First-principles data

## NaBa₂Ta₃O₉ in #164
r²SCAN+rVV10 results
shear modulus μ: 110 GPa
modulus of elasticity in tension: 281 GPa

## Ni2HfSi in Pnma
r2SCAN meta-GGA results
shear modulus μ: 86 GPa
modulus of elasticity in tension: 226 GPa

## KBiClF₃ in #61
r2SCAN meta-GGA results
net magnetization: 0.00 μB/atom

## YBiTe₃ in #160
HSE06+D3 results
calculated smallest valence-to-conduction band separation at the same k-point: 1.25 eV
calculated E_g^SOC: 0.07 eV
mass density: 7.06 g/cm3
energy above the convex hull of competing phases: 41 meV/atom
observed: YBiTe3 (Bi2Te2S type, R-3m): density = 6.78 g/cm³ (directly measured density)

## La₇HoAg₈O₁₆ in #2
r²SCANh results
atomic volume: 18.9 Å³/atom

## RbAu3Se2 in P-3m1, (11-20) surface
r2SCAN meta-GGA results
E_surf: 0.28 J/m2

## Nb₃C₂ in #71
r2SCAN meta-GGA results
net magnetization: 0.00 μB/atom

## sulphotsumoite (Bi₃Te₂S)
r2SCAN meta-GGA results
net magnetization: 0.00 μB/atom

## Mg₂ZnAs₂(112̄0) surface in #156
r²SCAN+rVV10 results
E_surf: 0.90 J/m2

## M'-HoTaO₄
HSE06 hybrid DFT results
remark: 4f levels left out
calculated smallest valence-to-conduction band separation at the same k-point: 6.17 eV

## pyrite-type CdO₂
evGW0 results
calculated bandgap: 3.82 eV

## kyawthuite (BiSbO₄)
r2SCAN meta-GGA results
mass density: 8.31 g/cm3
energy above the convex hull of competing phases: -73 meV/atom
crystal binding energy relative to isolated atoms: 4.21 eV per atom

## Zr₄N in #64
DFT (PBEsol) results
net magnetization: 0.00 μB/atom

## BeCN₂ in #119, Mg in an interstitial position
the study of a defect (r²SCAN, against HSE06's band edges) results
formation energy of the defect with the Fermi level at mid-gap, under growth conditions that favour it: 4.06 eV
interstitial formation energy at mid-gap (elemental reference): 1.23 eV

## Ti3SiN in Cmcm
r2SCAN meta-GGA results
formation enthalpy: -1.29 eV per atom

## BaYCuTe3 in Cmcm
HSE06 hybrid DFT results
calculated bandgap: 1.22 eV